[PBEsol] V₄CrMn (space group P4/mmm): formation energy per atom = -0.2 eV/atom
[HSE06] Cs₂AuAlH₆ (space group Cm), on the lattice of Cs2AuGaH6 (remark: doubtful: it relaxed to a cell whose proportions differ from the given one's by over 8%): theoretical smallest valence-to-conduction band gap at the same k-point = 5.023 eV
[HSE06] L21 MnPd₂In, at 5 GPa: volume = 16 A^3/atom
[PET-OMAD-S (machine-learned potential)] Al3PBi2 (space group P3m1) (remark: without LO-TO splitting): highest optical phonon frequency at Γ = 396 cm⁻¹
[r2SCAN] Lu₂Sc₂N₂O₃ (space group Cm): ω_max(Γ) of the simulation cell = 746.2 cm⁻¹, enthalpy of mixing ΔH_mix from the C2/m end members Lu₄N₂O₃ and Sc₄N₂O₃ = 13.11 meV per atom
[MACE-MPA-0 (machine-learned potential)] Ti6GaC (space group R-3) (remark: without LO-TO splitting): highest optical phonon frequency at Γ = 568 cm⁻¹
[PBEsol] MgCd₂HgS₄ (space group I-42m), +0.5% biaxial strain in the (001) plane (remark: without LO-TO splitting): highest optical phonon frequency at Γ = 339 cm⁻¹
[PBEsol] In₄Ga₃Sb₃As₄ (space group R3m) (remark: without LO-TO splitting): highest optical phonon frequency at Γ = 249 cm⁻¹